Relaxed structures from a DFT study of these cases:
- an N dangling bond (backed by three Ga) with added F near the interface of SiO2 on the polar faces of GaN
- an N dangling bond (backed by three Ga) near the interface of SiO2 on the polar faces of GaN

They can include metastable forms and reference structures, such as a clean host or a free molecule. Learned potentials proposed many of the starting structures, and made any amorphous part.

A periodic cell (FGa79H5N75O73Si33, charge -2), relaxed in HSE06:
266
Lattice="11.4786 0 0 -0.4415 11.4701 0 0.483 -0.349 25.1699" pbc="T T T"
N 8.482 7.242 0.524
N 2.31 8.877 0.482
N 4.62 11.111 0.622
N 9.384 4.215 0.718
N 6.244 4.921 0.716
N 3.234 5.77 0.695
N 0.148 6.495 0.729
N 5.436 8.043 0.712
N 10.718 9.585 0.849
N 1.871 0.455 0.903
N 10.33 1.212 0.935
N 7.23 1.941 0.891
N 0.975 3.469 0.88
N 7.736 10.387 0.859
Ga 4.091 9.358 1.234
Ga 3.736 0.894 1.328
Ga 2.802 3.98 1.284
Ga 8.004 5.46 1.251
Ga 1.927 7.065 1.251
Ga 10.283 7.75 1.254
Ga 7.207 8.577 1.33
Ga 6.765 0.144 1.397
Ga 8.991 2.46 1.447
Ga 11.136 4.762 1.373
Ga 4.979 6.224 1.351
Ga 1.037 10.094 1.357
Ga 0.58 1.72 1.546
N 4.122 2.687 1.471
Ga 5.886 3.204 1.463
Ga 9.469 10.913 1.504
N 4.114 9.312 3.239
N 11.137 4.749 3.338
N 8.074 5.527 3.252
N 5.001 6.268 3.31
N 1.907 7.078 3.254
N 10.264 7.793 3.253
N 7.209 8.557 3.29
N 1.018 10.07 3.316
N 6.77 0.137 3.361
N 3.668 0.794 3.379
N 8.983 2.451 3.403
N 5.973 3.231 3.439
N 2.708 4.052 3.364
N 9.432 10.862 3.434
N 0.596 1.689 3.462
Ga 4.091 2.696 3.63
Ga 3.219 5.782 3.918
Ga 0.142 6.541 3.887
Ga 8.523 7.277 3.926
Ga 5.43 8.049 3.91
Ga 2.365 8.828 3.927
Ga 1.922 0.377 3.983
Ga 10.306 1.187 4.033
Ga 7.213 1.924 4.008
Ga 1.013 3.506 3.99
Ga 9.375 4.262 3.955
Ga 6.333 5.014 3.965
Ga 10.748 9.549 3.951
Ga 7.649 10.333 3.969
Ga 4.562 11.073 3.969
N 1.902 0.39 5.947
N 4.106 2.705 5.863
N 1.004 3.475 5.944
N 9.382 4.255 5.921
N 6.328 5.023 5.93
N 3.252 5.79 5.887
N 0.144 6.54 5.878
N 8.524 7.286 5.904
N 5.45 8.062 5.898
N 2.371 8.839 5.902
N 10.759 9.568 5.915
N 7.66 10.33 5.935
N 4.579 11.088 5.944
N 10.302 1.173 5.991
N 7.206 1.919 5.957
Ga 3.687 0.937 6.475
Ga 8.958 2.463 6.539
Ga 5.852 3.219 6.484
Ga 2.804 3.988 6.463
Ga 11.162 4.751 6.505
Ga 5.003 6.282 6.546
Ga 1.928 7.045 6.486
Ga 10.286 7.799 6.525
Ga 9.432 10.832 6.546
Ga 6.781 0.139 6.558
Ga 0.611 1.687 6.556
Ga 8.068 5.518 6.582
Ga 7.208 8.555 6.557
Ga 4.134 9.318 6.561
Ga 1.036 10.087 6.558
N 2.765 4.028 8.442
N 1.947 7.054 8.426
N 6.796 0.144 8.523
N 3.677 0.915 8.467
N 0.628 1.682 8.545
N 8.954 2.454 8.483
N 5.878 3.235 8.476
N 11.152 4.74 8.46
N 5.02 6.284 8.525
N 10.279 7.809 8.49
N 7.222 8.563 8.536
N 1.038 10.092 8.543
N 9.454 10.824 8.509
N 8.061 5.515 8.563
N 4.151 9.317 8.552
Ga 10.289 1.174 9.032
Ga 4.082 2.74 9.008
Ga 0.178 6.538 8.983
Ga 7.185 1.955 9.112
Ga 1.025 3.512 9.09
Ga 9.397 4.223 9.122
Ga 3.245 5.782 9.134
Ga 2.356 8.8 9.123
Ga 4.571 11.145 9.082
Ga 1.957 0.392 9.153
Ga 6.286 4.987 9.208
Ga 8.531 7.291 9.189
Ga 5.487 8.03 9.191
Ga 10.768 9.554 9.191
Ga 7.692 10.345 9.165
N 10.299 1.18 10.946
N 4.021 2.771 10.907
N 0.239 6.54 10.857
N 7.157 1.953 11.076
N 0.96 3.508 11.117
N 9.387 4.194 11.072
N 3.26 5.79 11.067
N 2.393 8.817 11.079
N 7.755 10.373 11.114
N 4.554 11.165 11.067
N 6.239 4.964 11.242
N 8.529 7.278 11.183
N 5.505 8.061 11.226
N 10.813 9.489 11.21
N 1.969 0.416 11.265
Ga 0.557 1.679 11.439
Ga 4.152 9.359 11.432
Ga 11.128 4.863 11.576
Ga 10.369 7.62 11.635
Ga 6.812 0.157 11.694
Ga 3.784 1.061 11.695
Ga 8.954 2.402 11.687
Ga 5.749 3.125 11.685
Ga 2.768 4.029 11.739
Ga 9.546 10.88 11.717
Ga 8.044 5.449 11.751
Ga 1.921 7.014 11.754
Ga 4.934 6.28 11.944
Ga 7.284 8.633 11.892
Ga 1.097 10.04 11.896
O 10.661 6.009 13.062
O 4.873 2.042 13.181
O 10.705 -0.02 13.329
H 2.738 3.938 13.269
H 1.714 6.911 13.268
O 8.892 1.906 13.429
O 6.096 11.222 13.411
O 8.204 5.284 13.543
O 1.445 9.704 13.64
O 7.397 8.951 13.694
O 4.759 6.36 13.78
Si 9.624 5.539 14.231
Si 9.7 0.814 14.3
Si 6.953 10.329 14.434
Si 4.933 2.391 14.787
O 6.046 3.587 14.878
O 3.145 8.054 14.946
O 8.25 11.184 14.947
O 10.134 4.199 14.953
Si 2.315 9.444 14.95
O 3.409 10.645 15.031
Si 3.904 6.637 15.121
O 3.488 2.892 15.307
O 2.786 5.45 15.325
O 9.617 6.771 15.284
O 10.554 1.617 15.43
O 5.378 1.156 15.718
O 0.961 3.441 15.684
O 5.935 10.145 15.698
Si 10.869 3.131 15.911
Si 2.466 3.983 15.931
O 7.357 5.777 16.024
Si 4.632 11.055 16.011
Si 6.763 4.256 16.168
O 1.424 9.466 16.282
Si 8.501 6.88 16.435
O 4.768 6.716 16.535
O 7.884 3.235 16.708
O 8.143 8.45 16.657
O 10.427 9.834 16.88
O 5.611 4.382 17.302
O 10.329 3.273 17.451
O 2.608 4.059 17.515
Si 0.424 9.539 17.517
Si 8.947 9.592 17.498
O 4.171 10.834 17.54
O 8.017 10.895 17.708
Si 5.254 5.87 17.856
O 9.095 6.406 17.86
Si 8.807 3.138 18.044
O 0.462 8.124 18.322
O 0.877 10.755 18.504
O 6.591 6.36 18.682
O 8.557 1.755 18.82
Si 2.725 4.804 18.93
O 4.048 5.748 18.913
Si 7.969 0.265 19.018
O 9.299 9.133 19.013
Si 4.841 -0.195 19.086
O 8.355 4.302 19.085
Si 8.127 5.91 19.065
O 6.386 0.247 19.185
O 1.44 5.756 19.174
O 3.98 1.14 19.386
Si 0.97 7.247 19.595
Si 1.162 -0.193 20.044
O 2.864 3.602 19.974
O 4.001 10.01 20.035
O 2.26 7.996 20.201
O 1.604 1.343 20.288
Si 3.076 2.059 20.382
O 8.605 6.567 20.447
Si 9.397 10.051 20.353
O 8.119 11.031 20.354
O 10.654 11.053 20.427
O 11.223 7.073 20.655
Si 2.837 9.313 20.949
O 1.629 10.384 21.02
Si 9.763 7.314 21.307
O 9.483 8.902 21.459
O 3.82 2.155 21.797
O 5.357 0.135 22.401
O 3.216 8.86 22.451
O 9.647 6.745 22.826
Si 4.794 1.545 22.94
O 5.153 4.868 23.166
O 2.369 5.378 23.263
O 5.738 8.97 23.42
O 9.854 2.27 23.621
O 6.011 2.364 23.6
O 8.395 4.432 23.641
O 11.094 4.635 23.582
O 1.032 7.76 23.61
O 1.177 1.174 23.749
O 7.01 6.641 23.686
O 7.796 -0.232 23.811
Si 2.32 8.679 23.824
O 8.396 8.686 23.83
Ga 5.605 10.709 23.798
O 9.926 10.709 23.84
Ga 6.593 4.111 23.91
Ga 0.81 5.954 23.918
O 4.232 6.95 23.926
O 1.746 10.212 23.881
Si 3.801 5.253 23.978
Si 8.547 7.101 23.964
Ga 10.908 0.931 24.139
O 3.771 0.98 24.118
Si 9.819 3.806 24.064
Si 5.704 7.56 24.104
Si 2.349 0.271 24.326
F 3.505 3.549 24.336
Si 8.468 10.211 24.265
H 7.697 1.552 25.037
H 1.464 3.032 25.032
H 11.171 9.342 25.002

A periodic cell (FGa79H5N75O73Si33, charge +2), relaxed in HSE06:
266
Lattice="11.4786 0 0 -0.4415 11.4701 0 0.483 -0.349 25.1699" pbc="T T T"
N 2.339 8.831 0.386
N 8.513 7.246 0.514
N 4.609 11.138 0.581
N 9.401 4.207 0.681
N 6.293 4.981 0.717
N 3.293 5.676 0.703
N 0.171 6.457 0.69
N 5.439 8.023 0.657
N 1.891 0.435 0.823
N 7.203 1.96 0.838
N 10.725 9.56 0.837
N 10.323 1.188 0.898
N 1.016 3.469 0.9
N 7.735 10.375 0.852
N 4.028 2.745 1.03
Ga 4.095 9.371 1.206
Ga 8.094 5.478 1.323
Ga 1.912 7.069 1.254
Ga 10.318 7.735 1.276
Ga 1.042 10.066 1.333
Ga 6.768 0.143 1.383
Ga 3.701 0.835 1.361
Ga 8.995 2.444 1.434
Ga 5.902 3.234 1.418
Ga 11.135 4.742 1.396
Ga 5.014 6.263 1.423
Ga 7.229 8.579 1.351
Ga 0.571 1.69 1.512
Ga 9.473 10.893 1.513
Ga 2.688 4.057 1.603
N 1.924 7.05 3.222
N 10.276 7.774 3.241
N 4.108 9.329 3.192
N 6.76 0.141 3.324
N 3.686 0.907 3.312
N 5.858 3.215 3.337
N 11.153 4.733 3.331
N 8.072 5.511 3.26
N 4.995 6.276 3.321
N 7.204 8.547 3.277
N 1.041 10.072 3.275
N 0.591 1.681 3.42
N 8.957 2.453 3.37
N 9.431 10.851 3.419
N 2.758 4.01 3.469
Ga 0.141 6.528 3.928
Ga 5.431 8.074 3.946
Ga 2.368 8.824 3.937
Ga 1.917 0.383 3.983
Ga 10.291 1.177 4.038
Ga 7.188 1.925 3.99
Ga 4.099 2.691 4.018
Ga 0.981 3.47 4.05
Ga 9.385 4.245 3.988
Ga 6.321 5.002 3.985
Ga 3.229 5.806 4.007
Ga 8.527 7.28 3.959
Ga 10.757 9.547 3.963
Ga 7.645 10.336 3.982
Ga 4.556 11.092 3.962
N 1.903 0.387 5.917
N 7.174 1.931 5.916
N 4.091 2.699 5.945
N 9.377 4.252 5.916
N 6.311 5.005 5.912
N 3.24 5.779 5.921
N 0.141 6.527 5.878
N 8.515 7.284 5.899
N 5.436 8.059 5.893
N 2.362 8.832 5.883
N 10.757 9.561 5.898
N 7.64 10.333 5.919
N 4.551 11.096 5.908
N 10.289 1.171 5.967
N 0.996 3.464 5.954
Ga 8.94 2.457 6.547
Ga 1.913 7.05 6.531
Ga 6.761 0.142 6.569
Ga 3.659 0.897 6.567
Ga 0.597 1.671 6.591
Ga 5.867 3.223 6.573
Ga 2.757 3.999 6.573
Ga 11.151 4.739 6.558
Ga 8.059 5.515 6.605
Ga 4.999 6.281 6.593
Ga 10.281 7.796 6.553
Ga 7.198 8.558 6.584
Ga 4.121 9.319 6.583
Ga 1.025 10.085 6.587
Ga 9.421 10.824 6.556
N 1.931 7.048 8.442
N 6.768 0.143 8.513
N 3.648 0.903 8.503
N 0.611 1.667 8.53
N 8.923 2.455 8.463
N 5.849 3.232 8.503
N 2.723 4.011 8.5
N 11.143 4.718 8.485
N 4.998 6.275 8.538
N 10.268 7.798 8.491
N 7.203 8.56 8.533
N 4.134 9.318 8.54
N 1.022 10.093 8.548
N 9.439 10.812 8.493
N 8.036 5.511 8.554
Ga 10.27 1.174 9.025
Ga 0.162 6.523 9.02
Ga 7.167 1.949 9.141
Ga 4.055 2.729 9.073
Ga 9.374 4.222 9.143
Ga 2.341 8.798 9.15
Ga 4.551 11.135 9.131
Ga 1.913 0.396 9.24
Ga 0.979 3.461 9.203
Ga 3.221 5.774 9.188
Ga 8.516 7.286 9.208
Ga 5.467 8.03 9.216
Ga 10.752 9.544 9.216
Ga 7.678 10.345 9.173
Ga 6.27 4.986 9.256
N 10.233 1.186 10.895
N 3.989 2.759 10.949
N 0.223 6.523 10.879
N 7.124 1.957 11.079
N 9.356 4.208 11.074
N 3.231 5.767 11.103
N 2.38 8.801 11.086
N 7.741 10.372 11.112
N 4.535 11.153 11.102
N 0.897 3.431 11.214
N 8.51 7.273 11.175
N 5.485 8.054 11.223
N 10.79 9.487 11.241
N 1.931 0.408 11.283
N 6.218 4.956 11.255
Ga 4.131 9.345 11.479
Ga 11.103 4.847 11.619
Ga 6.8 0.161 11.703
Ga 3.751 1.05 11.744
Ga 0.434 1.573 11.706
Ga 8.921 2.416 11.67
Ga 5.719 3.119 11.731
Ga 10.348 7.596 11.681
Ga 9.538 10.909 11.682
Ga 2.718 4 11.793
Ga 8.019 5.454 11.78
Ga 1.899 7.002 11.788
Ga 7.271 8.623 11.887
Ga 1.095 10.033 11.908
Ga 4.916 6.27 11.966
O 10.616 6.053 13.063
O 10.945 0.322 13.181
O 4.871 2.048 13.207
H 2.732 3.93 13.321
H 1.685 6.934 13.301
O 6.623 -0.17 13.436
O 8.932 1.983 13.425
O 8.176 5.32 13.567
O 1.484 9.743 13.64
O 7.399 8.95 13.674
O 4.797 6.388 13.787
Si 9.812 0.923 14.252
Si 9.596 5.58 14.254
Si 7.057 10.361 14.397
O 8.477 11.126 14.746
Si 4.941 2.411 14.815
O 6.046 3.613 14.9
O 3.156 8.062 14.942
Si 2.369 9.47 14.938
O 10.132 4.241 14.956
O 3.519 10.622 14.98
Si 3.935 6.66 15.124
O 3.493 2.9 15.337
O 2.821 5.474 15.306
O 9.611 6.808 15.307
O 10.578 1.674 15.459
O 5.4 1.181 15.743
O 0.97 3.499 15.675
O 6.083 10.233 15.702
Si 10.884 3.198 15.926
Si 2.479 4.019 15.914
Si 4.719 11.063 15.974
O 7.37 5.789 16.069
Si 6.768 4.268 16.194
O 1.465 9.544 16.26
O 4.792 6.747 16.543
Si 8.501 6.907 16.463
O 7.89 3.245 16.73
O 8.117 8.472 16.674
O 10.415 9.822 16.83
O 5.621 4.408 17.336
Si 0.415 9.537 17.447
O 10.347 3.339 17.466
O 2.602 4.129 17.503
Si 8.945 9.613 17.48
O 4.223 10.794 17.498
O 8.039 10.937 17.69
Si 5.279 5.908 17.862
O 9.106 6.458 17.898
Si 8.829 3.172 18.053
O 0.477 8.114 18.239
O 0.824 10.714 18.496
O 6.6 6.39 18.727
O 8.603 1.786 18.838
Si 2.736 4.887 18.895
O 4.065 5.812 18.927
Si 4.848 -0.132 19
Si 7.967 0.315 18.985
O 9.314 9.164 19.004
O 6.374 0.354 19.144
O 8.366 4.326 19.107
Si 8.136 5.929 19.08
O 3.923 1.186 19.248
O 1.467 5.828 19.224
Si 0.972 7.323 19.553
O 2.856 3.669 19.942
Si 1.082 -0.154 19.977
O 1.448 1.421 20.033
Si 2.921 2.085 20.141
O 4.014 10.147 20.069
O 2.217 8.135 20.206
Si 9.346 10.077 20.339
O 8.065 11.046 20.335
O 8.611 6.551 20.503
O 10.618 11.057 20.478
O 11.231 7.182 20.631
Si 2.807 9.455 20.909
O 1.642 10.575 21.023
Si 9.773 7.37 21.268
O 9.394 8.931 21.47
O 3.495 2.021 21.663
O 5.699 0.43 22.369
O 3.193 9.025 22.46
Si 4.553 1.469 22.668
O 9.77 6.831 22.847
O 5.57 2.799 23.175
O 5.169 4.22 23.3
O 1.269 7.485 23.438
O 5.587 8.957 23.415
O 8.566 4.462 23.49
O 11.207 4.483 23.519
O 2.454 4.844 23.534
O 9.788 2.202 23.648
O 7.092 6.56 23.645
O 1.144 1.166 23.738
O 4.58 6.552 23.677
Ga 5.584 10.745 23.75
O 7.778 -0.244 23.837
O 3.724 0.608 23.795
Si 2.252 8.684 23.751
O 8.213 8.659 23.832
O 9.908 10.626 23.83
Ga 0.884 5.784 23.913
O 1.434 10.085 23.902
Si 9.904 3.74 24.036
Ga 6.899 4.658 23.99
Si 8.67 7.137 23.962
Ga 10.874 0.864 24.097
Si 3.856 5.177 24.122
Si 5.793 7.565 24.079
Si 2.246 0.15 24.241
Si 8.444 10.187 24.267
F 3.99 2.745 24.885
H 7.748 1.541 24.989
H 11.158 9.347 24.995
H 1.56 3.081 25.051
